Task: estimate the r2SCAN meta-GGA result for Sr3Cu2Sn4 in C2/m.
Answer: interband imaginary permittivity ε″ at 0.5 eV 29, interband imaginary permittivity ε″ at 0.75 eV 19, interband imaginary permittivity ε″ at 1 eV 12, interband imaginary permittivity ε″ at 1.25 eV 9.3, interband imaginary permittivity ε″ at 1.5 eV 13 and interband imaginary permittivity ε″ at 2 eV 15

Q: What does r2SCAN meta-GGA give for HfZrSbP in P63mc?
A: The interband imaginary permittivity ε″ at 3 eV is 18 and the interband imaginary permittivity ε″ at 5 eV is 8.9.